Simulation summary

## SrCaRuH₆ (strontium calcium ruthenium hydride) [F4̄3m]
r2SCAN+D3(BJ) results
average ε∞: 4.194
directionally averaged long-wavelength refractive index: 2.048
refractive index difference ne − no: 0.000

## Ca2BeN2 [I4/mmm], on the lattice of Sr2BeN2
DFT-r2SCAN results
remark: doubtful
average ε∞: 5.056
directionally averaged long-wavelength refractive index: 2.249

## RbKS5 [Cm], at 3 GPa
DFT-PBEsol results
remark: doubtful
average ε∞: 5.141
directionally averaged long-wavelength refractive index: 2.267

## BaSr₃Mg₂P₄ (barium strontium magnesium phosphide) [Cm]
r2SCAN+D3(BJ) results
average ε∞: 7.073
directionally averaged long-wavelength refractive index: 2.659

## Be₂Zn₂Se₃Te [R3m]
DFT-PBEsol results
remark: doubtful
average ε∞: 7.211
directionally averaged long-wavelength refractive index: 2.685

## Ba2HgSOBr2 [Cm]
DFT-PBEsol results
average ε∞: 4.080
directionally averaged long-wavelength refractive index: 2.020

## Ca₂ZnAs₂ (calcium zinc arsenide) [Cmc2₁]
DFT-PBEsol results
remark: doubtful
average ε∞: 11.00
directionally averaged long-wavelength refractive index: 3.317

## Ca₂Mg₂SeS₃ [Amm2]
DFT-PBEsol results
average ε∞: 5.219
directionally averaged long-wavelength refractive index: 2.284

## Na₂AlI₃ (sodium aluminum iodide) [Immm]
DFT-r2SCAN results
average ε∞: 4.916
directionally averaged long-wavelength refractive index: 2.217

## CsLiI₂ (cesium lithium iodide) [P4/nmm], +3% strain along [001], no Poisson relaxation
GAM results
average ε∞: 2.972
directionally averaged long-wavelength refractive index: 1.724
refractive index difference ne − no: -0.039

## InMoO₄F [C2/m], at 1.5 GPa
DFT-PBEsol results
average ε∞: 3.215
directionally averaged long-wavelength refractive index: 1.793

## PbCd₄Te₄Se [Imm2]
DFT-r2SCAN results
average ε∞: 7.399
directionally averaged long-wavelength refractive index: 2.720

## RbIn₄I₅ (rubidium indium iodide) [I4/m]
DFT-r2SCAN results
average ε∞: 5.576
directionally averaged long-wavelength refractive index: 2.361

## Rb₂AgAsF₆ [Fm3̄m], constrained to the Rb₂NaAsF₆ lattice
DFT (LDA) results
average ε∞: 3.312
directionally averaged long-wavelength refractive index: 1.820
refractive index difference ne − no: 0.000

## Zn₄TaNbN₆ (zinc tantalum niobium nitride) [Cm]
DFT-PBEsol results
average ε∞: 7.381
directionally averaged long-wavelength refractive index: 2.717

## Na2LiTaSSe3 [Cm]
SG4 results
average ε∞: 2.675
directionally averaged long-wavelength refractive index: 1.635